DFT results

[PET-OMat-S+D3(BJ) (machine-learned potential)] InGaTe2 (P3m1): volume per atom = 32.4 A^3/atom
[HSE06 hybrid DFT] zinc-blende AlAs, [001], [110] shear strain component = +1.2%: calculated band gap = 2.07 eV; vs measured: unstrained AlAs (zincblende, F-43m): band gap = 2.13 eV (300 K)
[HSE06 hybrid DFT] tetragonal AgSi3Sr (I4mm, No. 107), (110)-plane biaxial strain: -1.2%: calculated band gap = 0.00 eV
[r2SCAN meta-GGA] C15 Cr2Ta, +2.25% (111) biaxial strain, out-of-plane dimension fixed: mean nearest-neighbour (NN) spacing = 2.594 angstrom, shortest Ta–X distance (X in the first shell) = 2.870 angstrom, longest Ta–X distance (X = first-shell neighbor) = 3.042 angstrom
[r2SCAN meta-GGA] MgZn3Te4 (P-43m) (remark: without LO-TO splitting): top zone-centre optical mode = 267 cm⁻¹
[r2SCAN meta-GGA] monoclinic Al2CuPdTi2 (C2/m, No. 12): formation energy per atom = -0.53 eV per atom
[DFT (PBEsol)] tetragonal Hg2P4SiSn (I-4, No. 82): me* = 0.04 m_e
[DFT (PBEsol)] Cu3ZnGa2 (P4/mmm): formation energy per atom = -0.06 eV per atom
[MACE-MPA-0 (machine-learned potential)] hexagonal MgRhSc (P-62m, No. 189): C44 = 47.76 GPa, νH = 0.367, longitudinal wave velocity of the polycrystalline aggregate = 4.921 km s⁻¹, polycrystalline shear wave velocity = 2.257 km s⁻¹, elastic-constant Debye temperature TD = 286.4 K
[WC] rhombohedral Cu4P2Sr (R-3m, No. 166): average DOS within approximately ±0.2 eV of the Fermi level = 0.233 states/eV per atom
[DFT-LDA] SnSiGe2 (P-4m2) (remark: doubtful: so small a gap may close between the k-points): calculated band gap = 0.02 eV
[mBEEF] tetragonal AuIn4Pd (P4/mmm, No. 123): formation energy per atom = -0.46 eV per atom
[DFT (PBEsol)] orthorhombic AsNiTe (Pmn2_1, No. 31), using the NiAsSe cell parameters (remark: without LO-TO splitting): top zone-centre optical mode = 318 cm⁻¹
[DFT (PBEsol)] monoclinic TiZn10Zr (C2/m, No. 12): bulk modulus B0 = 105 GPa
[rVV10] hexagonal MoTe4W (P-6m2, No. 187), superlattice, 1/1 stacking: formation energy per atom = -0.08 eV per atom
[r²SCAN+D3(BJ)-ATM] cubic F6RbTa (Fm-3m, No. 225), +1% axial strain in the [001] direction: ⟨ε∞⟩ = 1.658, mean long-wavelength refractive index = 1.288, birefringence (ne − no) = -0.001